Formula  System  Method  Remark  Result
AsO2(C6H4O2)³⁻ (aq)  trigonal pyramidal, singlet, ligand bound by 1 phenolic O; ligand, in any protonation state: catecholate  B3LYP-D4/C-PCM with no outer waters  -  highest normal-mode frequency (harmonic) 3179 cm⁻¹
GeO2 (amorphous)  reaction Ge-O + HCl → Ge-Cl + H-O of one molecule with one Ge-O bond, at one 1.75 Å bond picked for a low transition state, with the attacked Ge bonded to 4 O, and the leaving O to 2 Ge at an angle of 119° to the bond  r2SCAN+rVV10  barely checked against measurements; a learned potential made the glass; other bonds change too; probably about 0.2 eV too low, to judge by coupled cluster on molecules; the highest of 3 saddles; a higher saddle may lie on the way  ΔE‡ (relative to the separated gas molecule and glass) -0.07 eV; E_TS − E(lowest state of the molecule beside the bond) 0.41 eV
a-GaZnO (Ga:Zn = 1:1)  Ga atom (bonded to 4 O at 1.81 to 1.89 Å) (the lower in coupling of 2 such), defect-free, quenched sample 6  HSE06 on r2SCAN geometries  such values missed their lab check; a learned potential made the glass  ⁷¹Ga C_Q -21.6 MHz
the gas-phase protolysis Rh(acac)(cod) + (CH3)2NNH2 → Rh(CH3N(CH3)NH)(cod) + Hacac  Hacac: acetylacetone (enol), acac: acetylacetonate, cod: 1,5-cyclooctadiene  transition-state theory with Eckart tunneling on ωB97M-V//ωB97X-D3(BJ)  this method missed its lab check on rates  log10(k_∞/cm³ molecule⁻¹ s⁻¹) at 100 °C -27.1; log10(k_∞/cm³ molecule⁻¹ s⁻¹) at 200 °C -24.7; log10(k_∞/cm³ molecule⁻¹ s⁻¹) at 300 °C -23.2; log10(k_∞/cm³ molecule⁻¹ s⁻¹) at 400 °C -22.1
reaction 5 Ti(CH3)2Cp2(g) + 3 SiH3CH3(g) → Ti5Si3(s) + 10 CpH(g) + 13/2 C2H4(g) + 6 H2(g)  -  r2SCAN+rVV10//rev-vdW-DF2  this method missed its lab check, putting depositions too far uphill  electronic energy change of the reaction, ΔE 12.96 eV; free energy of reaction, ΔG_r, at 200 °C and a partial pressure of 1 bar for each gas 2.19 eV; free energy of reaction, ΔG_r, at 300 °C and a partial pressure of 1 bar for each gas 0.16 eV; free energy of reaction, ΔG_r, at 400 °C and a partial pressure of 1 bar for each gas -1.83 eV
a-InGaO (In:Ga = 2:1)  In atom (bonded to 6 O; 3.63 Å from the defect) at an O vacancy (charge +2; the missing O was bonded to 2 In and 1 Ga; nearest metals Ga at 1.9 Å, In at 2.5 Å, In at 2.8 Å, In at 3.2 Å and In at 3.6 Å)  DFT-r2SCAN  such values missed their lab check, which had only other elements; a learned potential made the glass; includes a lasting rearrangement of the glass  nuclear quadrupole interaction constant C_Q(¹¹⁵In) 188 MHz; quadrupolar asymmetry parameter η_Q 0.57
the aqueous equilibrium [Fe(C3H4N2)2(H2O)4]³⁺ ⇌ [Fe(C3H4N2)2(OH)(H2O)3]²⁺ + H⁺  ligand, in any protonation state: pyrazole  PBE0-D3(BJ)/SMD//B3LYP-D4 with 12 explicit outer waters  the same calculation in ωB97M-V/SMD missed its lab check; the method's mean absolute error on like measurements is 2.2 log units  pKa (25 °C) 0.8
fluorinated (010)-oriented beta-phase Ga2O3, fluorine areal density 11.6×10¹⁴ cm⁻²  ligand transfer F* + SiCl(CH3)3 → Cl* + SiF(CH3)3, which hands Cl to a top Ga atom (originally bonded to 3 F and 2 O), 1.37 nm² cell  r2SCAN+rVV10  not checked against measurements; the surface is metastable, as it has a lower form  reactant adsorption energy before reaction (negative means binding) -1.06 eV; energy of the separated products relative to the separated reactants -0.78 eV; final-state energy before desorption, relative to the separated reactants -1.73 eV; E_des(product) 0.95 eV